HfZrPdZn in #99; PET-OMat-S (machine-learned potential); bulk modulus: 114 GPa
LaY2InN in #123; r2SCAN; bulk modulus: 83 GPa
YIr2B2C in #139; PBEsol; bulk modulus: 244 GPa
MgAs4 in #14; BEEF-vdW; bulk modulus: 43 GPa
ZnHg2Te3 in I-4m2; PET-MAD-S 1.6 (machine-learned potential); bulk modulus: 42 GPa
Ta2SiC in #71; PET-MAD-S 1.6 (machine-learned potential); bulk modulus: 143 GPa
Sn3Te2I2 in C2/m; rVV10; bulk modulus: 22 GPa
Ca2GaGe in #38; PBEsol; bulk modulus: 47 GPa